Computed values

WSeTe (P63mc), As substituting for Se, 1 in 8 | r2SCAN+rVV10 (remark: doubtful: it includes the strain energy of another functional's geometry) | substitutional energy: 1.39 eV
ScBiFe2O6 (R3), Ni substituting for Fe (3-fold site), 1 in 8 | DFT (PBE) (remark: doubtful) | substitutional energy: 1.67 eV
B1 magnesia, oxygen-site nitrogen, substituted fraction x = 1/16 | DFT (PBEsol) | substitutional energy: 6.06 eV
hexagonal hafnium diboride, hafnium-site vanadium, substituted fraction x = 1/8 | DFT (PBEsol) | substitutional energy: 1.59 eV
Au5Sb (R32), As substituting for Sb, 1 in 4 | PET-MAD-S 1.6 (machine-learned potential) | substitutional energy: 0.35 eV
ordered AlSb0.75As0.25 (#215), antimony-site tellurium, substituted fraction x = 1/12 | PET-OMAD-S (machine-learned potential) | substitutional energy: -0.41 eV
Cs2SiSe4 (#2), silicon-site aluminum, substituted fraction x = 1/4 | PET-MAD-S 1.6 (machine-learned potential) | substitutional energy: -0.33 eV
SrAl4 (#139), aluminum-site zinc (4-fold site), substituted fraction x = 1/20 | DFT (PBE) (remark: doubtful: it includes the strain energy of another functional's geometry) | substitutional energy: -0.09 eV
CuAu-I ordered InGaAs2 (P-4m2), Si substituting for As, 1 in 16 | DFT (PBE) (remark: doubtful: it includes the strain energy of another functional's geometry) | substitutional energy: 1.31 eV
ordered Al0.75Ga0.25As (#215), gallium-site indium, substituted fraction x = 1/4 | RPBE (remark: doubtful: it includes the strain energy of another functional's geometry) | substitutional energy: 0.31 eV
In2GaAl2Sb5 (Cm), Cd substituting for In, 1 in 6 | r2SCAN meta-GGA (remark: doubtful) | substitutional energy: 0.59 eV
Ge5Si (#146), silicon-site gallium (site 2 of 2), substituted fraction x = 1/4 | RPBE (remark: doubtful: it includes the strain energy of another functional's geometry) | substitutional energy: 0.01 eV
In2SbBi, Ge substituting for Bi (site 2 of 3) in a sheet, 1 in 6 | DFT (PBEsol) | substitutional energy: 0.69 eV
rock-salt AgCl (Fm-3m), S substituting for Cl, 1 in 16 | DFT (PBE) | substitutional energy: 1.19 eV
ordered Hf0.5Zr0.5W2 (#216), hafnium-site titanium, substituted fraction x = 1/4 | MACE-MPA-0 (machine-learned potential) | substitutional energy: 0.75 eV
BiSb3STe5 (R3m), Se substituting for Te (site 1 of 5), 1 in 20 | DFT-LDA (remark: doubtful: it includes the strain energy of another functional's geometry) | substitutional energy: -0.16 eV
Ru3Ga (#194), gallium-site silicon, substituted fraction x = 1/6 | DFT (PBE) | substitutional energy: -0.52 eV
HfMoCN (#156), nitrogen-site phosphorus, substituted fraction x = 1/9 | DFT (PBE) | substitutional energy: 2.03 eV
LuScPt2Bi2 (#160), platinum-site silver (next to 4 Bi, 3 Lu and 1 Sc), substituted fraction x = 1/8 | r2SCAN meta-GGA | substitutional energy: 2.57 eV
ordered Ge0.125Si0.875 (#160), silicon-site gallium (site 6 of 7), substituted fraction x = 1/28 | MACE-MPA-0 (machine-learned potential) | substitutional energy: 0.35 eV
Ga3PAsSb (#156), antimony-site selenium, substituted fraction x = 1/4 | DFT (PBEsol) (remark: doubtful) | substitutional energy: -0.51 eV
YSc2InN4 (I-4m2), Zn substituting for In, under -0.75% of biaxial strain in the (001) plane, 1 in 5 | r2SCAN+D3(BJ) | substitutional energy: 1.29 eV
GaAl2PAs2 (P3m1), Si substituting for As (next to 4 Al), 1 in 8 | DFT (PBE) (remark: doubtful: it includes the strain energy of another functional's geometry) | substitutional energy: 1.98 eV
TiRuGe (#129), germanium-site silicon, substituted fraction x = 1/8 | PET-OMAD-S (machine-learned potential) | substitutional energy: -0.27 eV